DFT-r2SCAN gives ordered InAl0.5Ga0.5AsBi (space group Pmm2) (1/1 superlattice) (remark: doubtful: it includes the strain energy of another functional's geometry) a formation energy of -0.2 eV per atom.